DFT results

Calculations on BaGe6N8 (Imm2) with r2SCAN (remark: signs depend on the cell's orientation) yield an electronic contribution to the electro-optic coefficient r23 of -0.51 pm/V, an electronic contribution to the electro-optic coefficient r13 of -0.24 pm/V, an electronic contribution to the electro-optic coefficient r33 of 1.37 pm/V, an electronic contribution to the electro-optic coefficient r42 of -0.53 pm/V and an electronic contribution to the electro-optic coefficient r51 of -0.23 pm/V.

Calculations on NaLiSiF6 (P312, trigonal) (evaluated at temperature T = 300 K) with r2SCAN yield a κph ∥ a of 2.9 W/(m K), a κ_lat (b axis) of 2.9 W/(m K) and a κL along c of 1.9 W/(m K).